Computed values

optB88-vdW//rev-vdW-DF2 gives Al–I bond scission on Al-terminated Al3Ti(110) (*Al(CH3CH(CH3)O)I2 → *Al(CH3CH(CH3)O)I + *I) (remark: the same calculation in rev-vdW-DF2 missed its lab check; the top lies below the separated reactants or products) an activation energy from the adsorbed reactant of 0.13 eV and a TS energy vs. gas-phase reactant of -2.84 eV. DFT (r2SCAN) gives an O atom (bonded to 1 In, 1 Ga and 1 Zn; 3.62 Å from the defect) at interstitial H (charge +1; as a hydroxyl; nearest metals Zn at 2.5 Å, In at 2.5 Å, Ga at 2.5 Å, Zn at 2.6 Å and In at 2.7 Å) in amorphous In-Ga-Zn-O (In:Ga:Zn = 1:3:2) (remark: not checked against measurements; a learned potential made the glass; without the cell's charged background, about 0.2 eV higher per unit of positive charge; with the core hole its sign may differ) an initial-state O 1s binding energy relative to the average for oxygen in the defect-free film of -0.04 eV and a defect-induced initial-state shift in the O 1s binding energy of the same atom of 0.08 eV. HISS gives O-vacancy defect in low-density a-InGaZnO4 (5.24 g cm⁻³) (168-atom sample no. 1) (remark: a learned potential made the glass; not checked against measurements; corrected for the glass's own relaxation) a long-range migration barrier from the lowest-energy site, charge state +2 of 1.57 eV. ωB97M-V//ωB97X-D3(BJ) gives the dissociation of SbCl2I⁻ into SbCl2 and I⁻ in the gas phase (remark: not checked against measurements) a dissociation energy (T = 0 K) of 1.15 eV. DFT (r2SCAN) predicts that a complex of Li at the Ga position and interstitial H in wurtzite GaN (charge -1, C3v symmetry, local vibrational mode: the 2nd highest of 6, a bend or wag of H across its bond to N, 2-fold degenerate) has a vibrational frequency in the harmonic approximation of 835 cm⁻¹ and a harmonic vibrational wavenumber after ⁷Li → ⁶Li substitution of the defect Li atom of 839 cm⁻¹. LAK on r²SCAN geometries predicts that Si3Ge:N (P-4m2, [N] = 7.5×10²⁰ cm⁻³, 2.08% of Si sites) (ordered alloy, periodic array of neutral dopants, site beside 4 Si, at the undoped r2SCAN lattice, site symmetry m, no spin-orbit coupling) (remark: not checked against measurements) has a projection of the CBM state onto N of 0.0 % and a conduction band edge spin splitting (minority minus majority) of 0.009 eV. LAK on r²SCAN geometries predicts that ZnO (P63mc) at a doping level of 2.6×10²¹ cm⁻³ (6.25% substitution of Zn by Hf) (periodic array of neutral dopants, at the undoped r2SCAN lattice, no spin-orbit coupling) (remark: not checked against measurements) has a Fermi level position above the conduction band edge of the undoped host in the rigid-band approximation (RBA) at the same electron count of 2.376 eV and a g(EF) of the undoped host in the rigid-band model at equal electron concentration of 5e+21 per eV per cm³. hybrid DFT (HSE06) gives tetragonal (P42/nmc) Hf0.5Zr0.5O2 with Ge on 6.25% of the cation sites and uncompensated vacancies on 1.56% of the O sites (stress-free, one quasi-random Hf15Zr15Ge2O63 cell) (remark: not checked against measurements; the tetragonal cell is distorted, and is tetragonal only on average) a short lattice constant of the pseudocubic cell of 5.072 Å, an intermediate pseudocubic lattice parameter of 5.085 Å and a longest pseudocubic axis of 5.199 Å. transition-state theory on ωB97M-V//PBE0-D3(BJ) with Lindemann falloff gives the gas-phase reaction Pt(MeCp)(CH3)3 → Pt(MeCp)(CH3) + C2H6 (remark: this method missed its lab check on main-group rates) a log10 of the rate coefficient in s⁻¹ at 300 °C with N2 as bath gas at 100 Pa of -4.7. PBEsol on r²SCAN+rVV10 geometries gives Zr in place of Ti at the head-to-tail 90° domain wall on (101) in tetragonal PbTiO3 (charge 0, defect at (0.5, 0.5, 0.5) of the non-polar parent's cell, one defect per 89 Å² of wall) (remark: not checked against measurements; a lower bound) a largest overall uphill energy for the domain wall to get past the defect, easier of the two directions of 0.161 eV, a maximum cumulative energy rise as the domain wall passes the defect, harder direction of 0.163 eV and a clean-wall barrier for an equal wall area of 0.047 eV. DFT (r2SCAN) predicts that a native Si interstitial in Ti5Si3 (P63/mcm) (in an open site, not as a dumbbell, lowest such form found) has a defect relaxation volume (144-site supercell) of 12.3 Å3. r²SCAN (VASP) gives Pb_Si at the ISF on the (111) plane in Si (Fd-3m) (charge 0, relative to its site in the bulk) (remark: not checked against measurements) a site energy at 0.4 Å from the fault center (hexagonal stacking) of -0.091 eV, a site energy at 2.8 Å from the fault center (hexagonal stacking) of -0.067 eV, a relative energy of the site with local cubic stacking at a distance of 3.6 Å from the middle of the fault of -0.016 eV, a relative energy of the site with local cubic stacking at a distance of 5.9 Å from the middle of the fault of 0.007 eV and a relative energy of the site with local cubic stacking at a distance of 9.8 Å from the middle of the fault of 0.000 eV. scalar-relativistic ωB97M-V predicts that an isolated system of one neutral potassium atom and one neutral lanthanum atom (lowest electronic state found, head-on collision, by centre-of-mass energy) (remark: not checked against measurements) has a minimum interatomic separation R_min in a collision at 1 eV of 2.461 Å, a minimum interatomic separation R_min in a collision at 3 eV of 2.189 Å, a minimum interatomic separation R_min in a collision at 10 eV of 1.853 Å, a minimum interatomic separation R_min in a collision at 30 eV of 1.511 Å, a minimum interatomic separation R_min in a collision at 100 eV of 1.157 Å and a minimum interatomic separation R_min in a collision at 300 eV of 0.868 Å. r²SCAN+rVV10 on rescaled PBEsol geometries predicts that the solute Sn on the (0001) surface of Ru (P63/mmc) (unreconstructed, with the A step (close-packed, with a square microfacet), on the vicinal (01-19) surface with terraces 10.5 Å wide on average, between A and B steps in turn, one Sn per 8.1 Å of step, relative to Sn in place of a top-layer Ru atom in the terrace's middle) (remark: not checked against measurements) has a site energy for substitution of a step-edge Ru atom of -0.35 eV, a site energy for substitution of a top-layer Ru atom at the foot of the step of 0.80 eV, an E_site (solute adatom attached to the step, μ_Ru = E_bulk per atom) of -0.32 eV and an E_site (solute adatom on the terrace, μ_Ru = E_bulk per atom) of 0.78 eV. DFT-LDA predicts that perovskite SrTiO3:Mg,Nb (1 Mg_Ti + 2 Nb_Ti per 4 f.u.) (lowest arrangement found, stress-free, space group P1, pseudocubic axes a ≤ b ≤ c, single domain at 0 K and fixed strain) (remark: the same calculation in r2SCAN+rVV10 missed its lab check; functionals disagree on how polar it is; the cell is polar, so this may be a frozen ferroelectric's response; omits the quantum motion that keeps real SrTiO3 non-polar) has a large-signal permittivity along a over ±1 MV/cm of 116, a field-induced polarization along a at 1 MV/cm (stiffer sense) of 10.03 μC cm⁻², a stored energy density at 1 MV/cm along a (stiffer field polarity) of 3.79 J/cm³, a polarization change ΔP along a under 1 MV/cm applied in the dielectrically softer sense of 10.32 μC cm⁻² and a stored energy density at 1 MV/cm along a (softer field polarity) of 4.00 J/cm³. r²SCAN+rVV10 predicts that Ca-doped monoclinic Hf0.5Zr0.5O2 (P21/c) with Ca on 3.12% of cation sites and charge-compensating vacancies on 1.56% of O sites (stress-free, one quasi-random Zr16Hf15CaO63 cell) (remark: not checked against measurements) has a total energy relative to the ferroelectric orthorhombic phase (Pca21) of -32.0 meV per formula unit. optB88-vdW//rev-vdW-DF2 predicts that NH3/Al3Sc(111) with mixed Al/Sc termination (remark: the same calculation in rev-vdW-DF2 missed its lab check) has a surface binding energy of the adsorbate, Eb (negative if bound) of -1.04 eV. DFT (r2SCAN) gives a normal near-interface Si-Si bond with S introduced at the site in model 2 of the SiO2/Si(001) stack (1.9 Å into the Si from interface 1) (remark: one site in one model; not checked against measurements) a detachment energy of sulfur as a free atom, with the charge state staying at +2 of 3.97 eV and a detachment energy of sulfur as a free atom, with the charge state staying at +1 of 4.12 eV. ωB97M-V/SMD//B3LYP-D4 predicts that the first intermediate in the aqueous cleavage of the Si-O bond of Si(CH2SiH3)(OH)2-OSiH3 (a cluster model of a low-k film or a silane's monolayer) by HF with H3O⁺ (3 further explicit waters, etchant at 1 mol/L, its parts already together, associative path; at this point: adduct) has a WBI(Si–O_leaving) of 0.71, an IAO partial charge of the central Si of 1.84 e, an IAO charge on the leaving O of -1.01 e and a WBI of the newly formed Si–F bond of 0.52. r²SCAN+rVV10 predicts that the reaction O-H* + MoCp2H2 → O-MoH(C5H5)2* + H2 (MoCp2H2 = bis(cyclopentadienyl)dihydridomolybdenum) on amorphous Al2O3 with 7.2×10¹⁴ OH/cm² (1.11 nm² cell) (remark: one patch of a glass that a learned potential made; the slab has a lower form) has a Bader charge of the reacting Mo atom at the transition state of 1.60 e. ωB97M-V//ωB97X-D3(BJ) predicts that gaseous HfCl2I (name: dichloroiodohafnium) has a ΔE for cation relaxation from the neutral equilibrium structure of -0.19 eV and an energy change of the anion on relaxation from the neutral geometry of -0.06 eV. RPBE//rev-vdW-DF2 gives cyclo[C(CH2CH3)(SiCl2)CHCHCHCH]* → EtCp* + SiCl2* on Si-terminated CoSi2(111) an activation energy from the adsorbed reactant of 0.48 eV. r²SCAN-D4//PBE0-D3(BJ) predicts that the gas-phase reaction ZnFCl → ZnF + Cl has a bond-breaking enthalpy at 298 K of 424.8 kJ mol⁻¹. harmonic transition-state theory on optB88-vdW//rev-vdW-DF2 gives CH3C(O)CHCCHCH* dissociation to CH3C(O)CHCCHC* + H* at the (111) surface of iridium (remark: the same calculation in rev-vdW-DF2 missed its lab check on barriers) a log10(kf/s⁻¹) at 200 °C of 7.8, a log10(kf/s⁻¹) at 300 °C of 8.7, a log10(kf/s⁻¹) at 400 °C of 9.4 and a log10 of the reverse rate constant in s⁻¹ at 300 °C, per site at unit coverages of 8.6.